Calculated properties

Crystal  Space group  Functional  Result
NiO9Sr3Tc2  P-3m1  r²SCAN+U  states at the Fermi level per eV per atom of its element (Sr 4d) 0.032; states at the Fermi level per eV per atom of its element (Ni 3d) 0.035; states at the Fermi level per eV per atom of its element (Tc 4d) 0.87; states at the Fermi level per eV per atom of its element (O 2p) 0.13
Hf2Pt3Au  P4mm  DFT (r2SCAN)  wavelength (dip in reflectance) 630 nm; reflectance (dip in reflectance) 33 %